Calculated properties

| formula | symmetry | case | theory | remark | result | experiment |
|---|---|---|---|---|---|---|
| orthorhombic PdS2 | Pbca | - | PET-OMat-S (machine-learned potential) | doubtful: it includes the strain energy of another functional's geometry | enthalpy of formation -0.3 eV per atom | formation enthalpy -0.281 eV/atom (298 K) |
| V6MoRu | P4/mmm, tetragonal | tantalum substitutional on vanadium (Ta_V) (site 1 of 3), 1 of 24 replaced | DFT-PBEsol | - | electronic DOS in a window of about ±0.4 eV centered on the Fermi energy 1.005 states/eV per atom | - |
| Mg2MnCoNi4N2 | I4/mmm, tetragonal | - | PBEsol+SOC | not the ground state | magnetic moment per atom 0.4 Bohr magnetons per atom | - |
| WP2 | C2/m, monoclinic | tin substitutional on tungsten (Sn_W), 1 of 12 replaced | DFT-r2SCAN | - | unit-cell parameter a 8.576 Å; lattice parameter b 3.272 Å; c 7.438 Å; mean distance between the dopant and its 11 nearest neighbours 2.865 Å; lattice volume change on a per-atom basis 2.935 % | - |
| ScPt5Zn4 | P4/mmm | (101) surface, 11.4 Å film | DFT-r2SCAN | - | avg. NN distance r_NN 2.604 Å; film thickness (nucleus to nucleus) 11.60 Å; shortest interatomic distance d_min 2.536 Å | - |
| BaCoO3 | Cmcm | (100) surface, 11.4 Å film | HSEsol | doubtful: this k-mesh is coarse for a metal | ionisation energy 5.9 eV | - |
| (11-20) La2RhAs2 surface | P63/mmc, hexagonal | 6.4 Å thick film | EV93 | - | electronic DOS in a window of about ±0.2 eV centered on the Fermi energy 0.855 states/eV per atom | - |
| Ag8As | I4/mmm, tetragonal | - | DFT-PBEsol | - | enthalpy of formation 0.0 eV per atom | - |